[r²SCAN] 4H-SZn, +1.6% uniaxial strain along [0001], other dimensions held: total energy per atom referenced to zero strain = 2.086 meV/atom, stress along the uniaxial loading direction (positive for tension) = 2.366 GPa
[GFN1-xTB (tight binding)] tetragonal Al2AsInP2 (I-4m2, #119), -3% biaxial strain in the (110) plane: total energy per atom referenced to zero strain = 12.04 meV/atom, average in-plane stress (tensile positive) = -2.929 GPa
[r²SCAN] monoclinic O5Ta2 (C2/m, #12), +2% biaxial strain in the (100) plane, other dimensions held: total energy per atom referenced to zero strain = 8.894 meV/atom, average in-plane stress (tensile positive) = 3.951 GPa
[r²SCAN+D4] tetragonal Cu2O2Sr (I41/amd, #141), +0.8% uniaxial strain along [110]: total energy per atom referenced to zero strain = 0.175 meV/atom, stress along the uniaxial loading direction (positive for tension) = 0.483 GPa
[r²SCAN] shirokshinite (F2KMg2NaO10Si4), -4.5% uniaxial strain along [100], other dimensions held: total energy per atom referenced to zero strain = 19.18 meV/atom, stress along the uniaxial loading direction (positive for tension) = -11.06 GPa
[GGA-PBEsol] chalcopyrite As2SnZn, -1.6% uniaxial strain along [001]: total energy per atom referenced to zero strain = 1.099 meV/atom, stress along the uniaxial loading direction (positive for tension) = -0.892 GPa
[GGA-PBEsol] rhombohedral AlN2Sc (R-3m, #166), -1.6% uniaxial strain along [11-20]: total energy per atom referenced to zero strain = 3.379 meV/atom, stress along the uniaxial loading direction (positive for tension) = -6.879 GPa
[GGA-PBEsol] SrAgSCl (P4/nmm), +2.4% uniaxial strain along [001], other dimensions held: total energy per atom referenced to zero strain = 2.550 meV/atom, stress along the uniaxial loading direction (positive for tension) = 1.523 GPa
[rev-vdW-DF2] monoclinic AgAu2ISe3Te (Cm, #8), +3% uniaxial strain along [001] (remark: doubtful: it relaxed to a cell whose proportions differ from the given one's by over 8%): total energy per atom referenced to zero strain = 0.148 meV/atom, stress along the uniaxial loading direction (positive for tension) = 0.082 GPa
[rev-vdW-DF2] Hg4ZnSe2Te3 (R3m), -1% biaxial strain in the (11-20) plane: total energy per atom referenced to zero strain = 1.069 meV/atom, average in-plane stress (tensile positive) = -0.575 GPa
[r²SCAN+rVV10+SOC] CsPb2F5 (I4/mmm), +1.6% uniaxial strain along [100], other dimensions held: total energy per atom referenced to zero strain = 1.447 meV/atom, stress along the uniaxial loading direction (positive for tension) = 1.556 GPa
[MEAM (force field)] rhombohedral MoPd4 (R-3m, #166), +0.75% biaxial strain in the (0001) plane: total energy per atom referenced to zero strain = 1.348 meV/atom, average in-plane stress (tensile positive) = 1.899 GPa